Computed values

With DD-PBE0 on HSE06 geometries, we obtain for the Au(i) defect in 4H-SiC (4H phase, S = 1/2 center with net charge 0 e, local symmetry close to C1) (remark: this charge is never the stable one) a sum of Au atomic spin populations of 0.01 electrons, a sum of C atomic spin populations of 0.39 electrons and a sum of Si atomic spin populations of 0.60 electrons.
Calculations on the decomposition of surface-bound HCOOH to surface-bound CHOH and O on Ru(0001) already carrying 9.8 O adatoms per nm² (slab area 1.02 × 10⁻¹⁴ cm² per cell) with rev-vdW-DF2 (remark: not checked against measurements) yield a reaction energy for separately adsorbed reactants and products of 0.58 eV.